DFT results

- MoOCl3* + H* → MoOCl2* + HCl* on Mo(110) (10.7 H/nm² precoverage), 1.12 nm² cell: optB88-vdW//rev-vdW-DF2 (remark: the same calculation in rev-vdW-DF2 missed its lab check on clean surfaces' barriers; it may split as it lands; the barrier may be too high, as the path starts above the reactants' lowest state; the path's real top is probably higher; only an estimate, as no saddle converged) activation barrier from the separately adsorbed reactants 2.30 eV
- surface reaction CHC(CF3)O(ads) + O(ads) → CC(CF3)O(ads) + OH(ads) on Ir(100): r²SCAN+rVV10//rev-vdW-DF2 (remark: the same calculation in rev-vdW-DF2 missed its lab check) activation barrier from the separately adsorbed reactants 0.71 eV
- surface reaction Hf(NH2)Br* + H* ⟶ Hf(NH2)* + HBr* on the Hf/N-terminated HfN(100) slab: RPBE//rev-vdW-DF2 (remark: freeing the products takes more than this barrier; the path's real top is probably higher; probably too high; only an estimate, as no saddle converged; a reactant or product has no intact minimum) activation barrier from the separately adsorbed reactants 3.52 eV
- reaction Ru(cymene)(tmm)* + O* → Ru(tmm)* + cyclo[C(CH(CH3)2)CH(O)CHC(CH3)CHCH]* on Ru(0001) precovered with 7.5 O per nm², 1.59 nm² cell, cymene: p-cymene, tmm: trimethylenemethane: RPBE//rev-vdW-DF2 (remark: only an estimate, as no saddle converged) activation barrier from the separately adsorbed reactants 3.72 eV
- the reaction ZrI4* + AlI2* → AlI3* + ZrI3* on Al-terminated D023-ZrAl3(110): rev-vdW-DF2 (remark: this method missed its lab check; only an estimate, as no saddle converged; further bonds break past the saddle) activation barrier from the separately adsorbed reactants 0.47 eV
- the reaction Pt(CH3)3(Cp)* + H* → Pt(CH3)2(Cp)* + CH4* on Pt(111): rev-vdW-DF2 (remark: this method missed its lab check) activation barrier from the separately adsorbed reactants 1.29 eV
- reaction Rh(CH2CHCH2)(CO)2* + H* → Rh(CO)2* + CH3CHCH2* on Si-terminated MnP-type RhSi(011) (axes b < a < c) precovered with 12.6 H per nm², 1.58 nm² cell: RPBE//rev-vdW-DF2 (remark: the layer rearranges into a higher form than its reference, and a lower one may exist; the barrier may be too low, as DFT didn't follow the whole path; DFT didn't follow the whole path) activation barrier from the separately adsorbed reactants 1.00 eV
- reaction Ti(N(CH3)2)2Cl2* + SiCl3* → Ti(N(CH3)2)2Cl* + SiCl4* on Si/Ti-terminated Ti5Si3(0001): optB88-vdW//rev-vdW-DF2 (remark: the same calculation in rev-vdW-DF2 missed its lab check; the program warned about an electronic state; the barrier may be far too high, as the path may not begin at the reactant's lowest pose; further bonds break past the saddle) activation barrier from the separately adsorbed reactants 1.79 eV